Computed values

amorphous SiO2 with 4.1 OH per nm², surface O atom (bonded to H and Si, and to In of the adsorbate; donating an H bond to O; 0.3 Å below the adsorbate-free surface's top heavy atom) beside intact adsorbed InCl3, coverage 0.69 per nm² by r2SCAN+rVV10 (remark: one small patch, and a learned potential made the glass; the surface is metastable, as it has a lower form) → bond length O-H 1.01 Å, bond length O-Si 1.66 Å, bond length O-In (to the adsorbate) 2.19 Å, hydrogen-bond length from H to its acceptor (donated to O) 1.61 Å
hydroxylated α-Al2O3(0001), with 15.3 bridging OH per nm², surface O atom (bonded to H and 2 Al, and to In of the adsorbate; donating 2 H bonds to O; level with the adsorbate-free surface's top heavy atom; one of 2 alike) beside intact adsorbed InCl3, coverage 0.73 per nm² by r2SCAN+rVV10 → bond length O-H 0.98 Å, shortest bond length O-Al 1.86 Å, longest bond length O-Al 1.99 Å, bond length O-In (to the adsorbate) 2.28 Å, shortest hydrogen-bond length from H to its acceptor (donated to O) 2.09 Å